Computed values

crystal; symmetry; method; intrinsic resistivity at 300 K [μΩ-cm]
Sc3HfCu2; P4/mmm; DFT (PBEsol); 43.2